Calculated properties

Formula & Space group & System & Functional & Remark & Isotropic component of the phosphorus-31 hyperfine tensor [MHz] & Anisotropic part of the ³¹P hyperfine tensor, (A∥ − a$_{iso}$)/2 [MHz] \\
\hline
zinc-blende InP & F-43m & In on P's site, charge 0, spin 1, about C3v symmetry, nucleus: P with 4 In at 2.56 to 2.57 Å, 4.19 Å from the atom with the most spin, mean of 6 alike & PBEsol on HSE06 geometries & the isotropic part lacks core polarization; in a test radical the isotropic part was over 25% off the all-electron value & 37.1 & 11.9 \\